First-principles data

At the PBEsol on HSE06 bands+SOC level, ordered MgS$_{0.5}$Se$_{0.5}$ (No. 166) shows a μ$_{h}$,ab (300 K) of 49.61 cm²/(V s), a hole mobility parallel to c at T = 300 K of 5.997 cm²/(V s), a mean mobility of holes parallel to the strained plane at 300 K of 49.61 cm²/(V s) and a hole mobility perpendicular to the strained plane at 300 K of 5.997 cm²/(V s). At the PBEsol on HSE06 bands+SOC level, AlP (No. 136) shows a μ$_{h}$,ab (300 K) of 161.4 cm²/(V s), a hole mobility parallel to c at T = 300 K of 66.37 cm²/(V s), a mean mobility of holes parallel to the strained plane at 300 K of 113.9 cm²/(V s) and a hole mobility perpendicular to the strained plane at 300 K of 161.4 cm²/(V s).